Relaxed structures from a DFT study of octafluorocyclobutane adsorbed on α-cristobalite SiO2(101) with 4.9 F per nm²

They can include metastable forms and reference structures, such as a clean host or a free molecule. Learned potentials proposed many of the starting structures, and made any amorphous part.

A slab (C4F16H8O56Si32), relaxed in r2SCAN+rVV10 with the first 40 atoms held:
116
Lattice="12.8567 0 0 -2.0524 12.6918 0 0 0 29" pbc="T T F"
H 7.08 2.814 5
H 3.353 5.987 5
H -0.375 9.16 5
H 8.755 12.333 5
H 1.73 0.184 5.474
H 10.859 3.357 5.474
H 7.132 6.53 5.474
H 3.405 9.703 5.474
O 5.86 1.102 6.332
O 2.133 4.275 6.332
O 11.262 7.448 6.332
O 7.535 10.621 6.332
Si 6.589 2.542 6.355
Si 2.862 5.715 6.355
Si -0.866 8.888 6.355
Si 8.264 12.061 6.355
Si 2.254 0.294 6.843
O 9.267 0.518 6.773
Si 11.383 3.467 6.843
O 5.539 3.691 6.773
Si 7.656 6.64 6.843
O 1.812 6.864 6.773
Si 3.929 9.813 6.843
O 10.941 10.037 6.773
O 0 2.816 6.898
O 9.129 5.989 6.898
O 5.402 9.162 6.898
O 1.675 12.335 6.898
Si 5.232 0.017 7.345
O 2.383 1.84 7.29
Si 1.505 3.19 7.345
O 11.512 5.013 7.29
Si 10.634 6.363 7.345
O 7.785 8.186 7.29
Si 6.907 9.536 7.345
O 4.058 11.358 7.29
O 7.806 2.577 7.414
O 4.078 5.75 7.414
O 0.351 8.923 7.414
O 9.48 12.096 7.414
Si 9.104 1.718 7.845
Si 5.376 4.891 7.845
Si 1.649 8.064 7.844
Si 10.778 11.237 7.846
O 10.408 2.673 7.866
O 6.68 5.846 7.866
O 2.953 9.019 7.865
O -0.775 12.192 7.865
O 5.256 0.649 8.834
O 1.538 3.82 8.832
O 10.666 6.993 8.833
O 6.939 10.166 8.833
O 8.904 1.124 9.331
O 5.174 4.293 9.328
O 1.447 7.466 9.327
O 10.578 10.644 9.332
Si 4.706 0.376 10.326
O 0.245 2.112 10.323
Si 0.985 3.548 10.322
O 9.368 5.284 10.315
Si 10.111 6.718 10.323
O 5.651 8.456 10.324
Si 6.388 9.893 10.324
O 1.909 11.634 10.322
O 3.661 1.529 10.749
O -0.061 4.706 10.726
O 9.068 7.877 10.734
O 5.342 11.049 10.734
Si 9.516 1.278 10.821
Si 5.79 4.444 10.815
Si 2.061 7.626 10.816
Si -1.667 10.797 10.822
O 10.987 0.619 10.889
O 7.261 3.785 10.878
O 3.534 6.972 10.875
O -0.198 10.136 10.892
O 9.662 2.833 11.235
O 5.934 5.998 11.227
O 2.208 9.182 11.218
O -1.522 12.351 11.237
Si 12.494 0.994 11.31
Si 8.766 4.165 11.304
Si 5.042 7.332 11.302
Si 1.311 10.511 11.308
O 5.925 0.412 11.382
O 2.201 3.594 11.382
O 11.321 6.752 11.389
O 7.603 9.935 11.385
O 8.531 0.507 11.834
Si 3.502 2.744 11.803
O 4.816 3.668 11.832
Si -0.225 5.909 11.792
O 1.07 6.859 11.825
Si 8.905 9.082 11.797
O 10.207 10.025 11.836
Si 5.177 12.255 11.795
F 12.53 1.557 12.777
F 8.796 4.731 12.77
F 5.095 7.884 12.776
F 1.353 11.065 12.778
F 3.29 2.176 13.248
F -0.422 5.311 13.227
F 8.695 8.493 13.233
F 4.969 11.666 13.232
F 3.244 5.664 13.476
F 2.635 8.223 14.012
C 3.569 6.051 14.724
F 4.859 5.823 14.947
C 3.058 7.503 15.055
F 0.719 6.955 15.328
F 1.775 4.498 15.352
C 2.574 5.467 15.792
F 3.941 8.2 15.771
C 1.91 6.885 15.934
F 3.202 5.085 16.91
F 1.825 7.356 17.177

A slab (C4F16H8O56Si32), relaxed in r2SCAN+rVV10 with the first 40 atoms held:
116
Lattice="12.8567 0 0 -2.0524 12.6918 0 0 0 29" pbc="T T F"
H 7.08 2.814 5
H 3.353 5.987 5
H -0.375 9.16 5
H 8.755 12.333 5
H 1.73 0.184 5.474
H 10.859 3.357 5.474
H 7.132 6.53 5.474
H 3.405 9.703 5.474
O 5.86 1.102 6.332
O 2.133 4.275 6.332
O 11.262 7.448 6.332
O 7.535 10.621 6.332
Si 6.589 2.542 6.355
Si 2.862 5.715 6.355
Si -0.866 8.888 6.355
Si 8.264 12.061 6.355
Si 2.254 0.294 6.843
O 9.267 0.518 6.773
Si 11.383 3.467 6.843
O 5.539 3.691 6.773
Si 7.656 6.64 6.843
O 1.812 6.864 6.773
Si 3.929 9.813 6.843
O 10.941 10.037 6.773
O 0 2.816 6.898
O 9.129 5.989 6.898
O 5.402 9.162 6.898
O 1.675 12.335 6.898
Si 5.232 0.017 7.345
O 2.383 1.84 7.29
Si 1.505 3.19 7.345
O 11.512 5.013 7.29
Si 10.634 6.363 7.345
O 7.785 8.186 7.29
Si 6.907 9.536 7.345
O 4.058 11.358 7.29
O 7.806 2.577 7.414
O 4.078 5.75 7.414
O 0.351 8.923 7.414
O 9.48 12.096 7.414
Si 9.104 1.718 7.845
Si 5.376 4.891 7.845
Si 1.649 8.064 7.845
Si 10.778 11.237 7.844
O 10.408 2.673 7.866
O 6.68 5.847 7.866
O 2.953 9.019 7.866
O -0.775 12.192 7.866
O 5.265 0.647 8.833
O 1.538 3.82 8.833
O 10.659 6.995 8.834
O 6.94 10.166 8.832
O 8.901 1.122 9.328
O 5.177 4.298 9.332
O 1.45 7.47 9.331
O 10.576 10.638 9.327
Si 4.713 0.37 10.323
O 0.255 2.105 10.321
Si 0.989 3.544 10.324
O 9.37 5.282 10.32
Si 10.11 6.718 10.326
O 5.652 8.454 10.322
Si 6.39 9.891 10.323
O 1.92 11.626 10.315
O 3.668 1.528 10.735
O -0.059 4.698 10.735
O 5.342 11.046 10.731
Si 9.517 1.278 10.815
Si 5.79 4.45 10.821
Si 2.063 7.622 10.82
O 9.062 7.867 10.752
Si -1.662 10.787 10.814
O 10.992 0.626 10.867
O 7.259 3.788 10.889
O 3.535 6.963 10.885
O -0.19 10.13 10.873
O 9.664 2.833 11.224
O 5.934 6.003 11.238
O 2.21 9.176 11.237
O -1.521 12.34 11.23
Si 12.498 0.984 11.298
Si 8.767 4.162 11.307
Si 5.042 7.338 11.309
Si 1.314 10.509 11.303
O 5.925 0.406 11.388
O 2.204 3.587 11.384
O 11.331 6.755 11.381
O 7.608 9.937 11.379
O 8.531 0.507 11.825
Si 3.506 2.734 11.797
O 4.808 3.676 11.835
Si -0.222 5.906 11.795
O 1.08 6.848 11.832
Si 8.907 9.085 11.802
O 10.224 10.005 11.829
Si 5.181 12.252 11.794
F 12.547 1.539 12.772
F 8.807 4.721 12.776
F 5.075 7.902 12.775
F 1.341 11.075 12.769
F 3.295 2.147 13.234
F -0.431 5.319 13.232
F 8.694 8.522 13.249
F 4.983 11.659 13.23
F 8.666 11.992 13.457
F 10.098 1.841 14.047
C 9.019 12.362 14.703
F 10.316 12.14 14.889
C 10.557 1.111 15.068
F 7.254 10.784 15.349
F 8.231 0.538 15.396
F 11.452 1.808 15.771
C 8.058 11.752 15.786
C 9.438 0.47 15.969
F 8.716 11.354 16.88
F 9.383 0.92 17.221

A slab (C4F16H8O56Si32), relaxed in r2SCAN+rVV10 with the first 40 atoms held:
116
Lattice="12.8567 0 0 -2.0524 12.6918 0 0 0 29" pbc="T T F"
H 7.08 2.814 5
H 3.353 5.987 5
H -0.375 9.16 5
H 8.755 12.333 5
H 1.73 0.184 5.474
H 10.859 3.357 5.474
H 7.132 6.53 5.474
H 3.405 9.703 5.474
O 5.86 1.102 6.332
O 2.133 4.275 6.332
O 11.262 7.448 6.332
O 7.535 10.621 6.332
Si 6.589 2.542 6.355
Si 2.862 5.715 6.355
Si -0.866 8.888 6.355
Si 8.264 12.061 6.355
Si 2.254 0.294 6.843
O 9.267 0.518 6.773
Si 11.383 3.467 6.843
O 5.539 3.691 6.773
Si 7.656 6.64 6.843
O 1.812 6.864 6.773
Si 3.929 9.813 6.843
O 10.941 10.037 6.773
O 0 2.816 6.898
O 9.129 5.989 6.898
O 5.402 9.162 6.898
O 1.675 12.335 6.898
Si 5.232 0.017 7.345
O 2.383 1.84 7.29
Si 1.505 3.19 7.345
O 11.512 5.013 7.29
Si 10.634 6.363 7.345
O 7.785 8.186 7.29
Si 6.907 9.536 7.345
O 4.058 11.358 7.29
O 7.806 2.577 7.414
O 4.078 5.75 7.414
O 0.351 8.923 7.414
O 9.48 12.096 7.414
Si 9.104 1.718 7.845
Si 5.376 4.891 7.845
Si 1.649 8.064 7.845
Si 10.778 11.237 7.844
O 10.408 2.673 7.866
O 6.68 5.847 7.865
O 2.953 9.02 7.865
O -0.775 12.192 7.866
O 5.265 0.646 8.834
O 1.538 3.819 8.833
O 10.658 6.994 8.834
O 6.94 10.166 8.832
O 8.9 1.122 9.328
O 5.177 4.298 9.332
O 1.45 7.47 9.331
O 10.576 10.638 9.327
Si 4.711 0.372 10.323
O 0.251 2.108 10.324
Si 0.988 3.546 10.324
O 9.367 5.284 10.321
Si 10.109 6.718 10.326
O 5.648 8.456 10.321
Si 6.388 9.892 10.322
O 1.915 11.629 10.315
O 3.668 1.531 10.733
O -0.059 4.702 10.733
O 9.061 7.869 10.75
O 5.341 11.049 10.728
Si 9.516 1.279 10.816
Si 5.789 4.451 10.822
Si 2.062 7.624 10.82
Si -1.663 10.787 10.814
O 10.989 0.625 10.869
O 7.258 3.788 10.891
O 3.533 6.963 10.888
O -0.191 10.13 10.876
O 9.663 2.833 11.224
O 5.934 6.005 11.236
O 2.21 9.178 11.235
O -1.522 12.342 11.229
Si 12.496 0.984 11.3
Si 8.766 4.163 11.309
Si 5.041 7.339 11.309
Si 1.313 10.51 11.303
O 5.922 0.406 11.389
O 2.202 3.588 11.385
O 11.328 6.756 11.382
O 7.605 9.936 11.38
O 8.528 0.509 11.825
Si 3.505 2.736 11.797
O 4.806 3.679 11.836
Si -0.224 5.908 11.794
O 1.077 6.853 11.833
Si 8.905 9.086 11.802
O 10.221 10.007 11.829
Si 5.179 12.252 11.793
F 12.544 1.536 12.775
F 8.806 4.721 12.778
F 5.076 7.903 12.775
F 1.341 11.075 12.769
F 3.295 2.146 13.233
F -0.431 5.32 13.231
F 8.694 8.521 13.248
F 4.982 11.657 13.228
F 8.662 11.979 13.453
F 10.093 1.823 14.059
C 9.017 12.341 14.701
F 10.315 12.12 14.883
C 10.554 1.088 15.075
F 7.256 10.757 15.34
F 8.229 0.51 15.405
F 11.449 1.781 15.781
C 8.058 11.723 15.781
C 9.438 0.44 15.975
F 8.719 11.32 16.872
F 9.384 0.882 17.229

A slab (C4F16H8O56Si32), relaxed in r2SCAN+rVV10 with the first 40 atoms held:
116
Lattice="12.8567 0 0 -2.0524 12.6918 0 0 0 29" pbc="T T F"
H 7.08 2.814 5
H 3.353 5.987 5
H -0.375 9.16 5
H 8.755 12.333 5
H 1.73 0.184 5.474
H 10.859 3.357 5.474
H 7.132 6.53 5.474
H 3.405 9.703 5.474
O 5.86 1.102 6.332
O 2.133 4.275 6.332
O 11.262 7.448 6.332
O 7.535 10.621 6.332
Si 6.589 2.542 6.355
Si 2.862 5.715 6.355
Si -0.866 8.888 6.355
Si 8.264 12.061 6.355
Si 2.254 0.294 6.843
O 9.267 0.518 6.773
Si 11.383 3.467 6.843
O 5.539 3.691 6.773
Si 7.656 6.64 6.843
O 1.812 6.864 6.773
Si 3.929 9.813 6.843
O 10.941 10.037 6.773
O 0 2.816 6.898
O 9.129 5.989 6.898
O 5.402 9.162 6.898
O 1.675 12.335 6.898
Si 5.232 0.017 7.345
O 2.383 1.84 7.29
Si 1.505 3.19 7.345
O 11.512 5.013 7.29
Si 10.634 6.363 7.345
O 7.785 8.186 7.29
Si 6.907 9.536 7.345
O 4.058 11.358 7.29
O 7.806 2.577 7.414
O 4.078 5.75 7.414
O 0.351 8.923 7.414
O 9.48 12.096 7.414
Si 9.104 1.718 7.845
Si 5.376 4.891 7.845
Si 1.648 8.065 7.843
Si 10.778 11.237 7.845
O 10.408 2.674 7.866
O 6.68 5.847 7.866
O 2.954 9.018 7.866
O -0.774 12.192 7.866
O 5.266 0.649 8.832
O 1.535 3.821 8.832
O 10.669 6.991 8.835
O 6.939 10.162 8.835
O 8.906 1.124 9.331
O 5.174 4.29 9.327
O 1.435 7.474 9.327
O 10.58 10.642 9.331
Si 4.716 0.36 10.32
O 0.252 2.103 10.319
Si 0.994 3.538 10.325
O 9.388 5.275 10.322
Si 10.126 6.712 10.327
O 5.67 8.443 10.335
Si 6.398 9.885 10.329
O 1.934 11.611 10.303
O 3.657 1.5 10.74
O -0.05 4.691 10.749
O 9.079 7.866 10.743
O 5.348 11.035 10.744
Si 9.521 1.273 10.82
Si 5.794 4.431 10.814
O 3.538 6.963 10.835
Si 2.066 7.621 10.808
Si -1.658 10.792 10.818
O 10.992 0.613 10.883
O 7.271 3.784 10.866
O -0.186 10.132 10.878
O 9.668 2.825 11.242
O 5.927 5.985 11.234
O 2.216 9.171 11.236
O -1.516 12.345 11.237
Si 12.499 0.987 11.306
Si 8.773 4.159 11.305
Si 5.036 7.319 11.296
Si 1.322 10.504 11.299
O 5.931 0.402 11.38
O 2.217 3.576 11.375
O 11.341 6.749 11.388
O 7.619 9.932 11.382
O 8.539 0.498 11.832
Si 3.511 2.715 11.795
O 4.833 3.629 11.822
Si -0.208 5.905 11.802
O 1.092 6.85 11.829
Si 8.918 9.077 11.8
O 10.224 10.014 11.836
Si 5.183 12.248 11.798
F 12.532 1.553 12.773
F 8.791 4.724 12.772
F 5.036 7.874 12.771
F 1.357 11.08 12.761
F 3.295 2.14 13.235
F -0.401 5.332 13.248
F 8.703 8.496 13.238
F 4.974 11.668 13.238
F 3.295 5.508 13.426
F 5.836 5.555 14.254
C 3.447 6.01 14.668
F 2.934 7.234 14.728
C 4.92 5.833 15.184
F 2.166 4.016 15.324
F 4.782 3.442 15.476
C 2.954 4.996 15.759
F 5.318 6.863 15.935
C 4.449 4.606 16.047
F 2.39 5.622 16.8
F 4.818 4.617 17.325
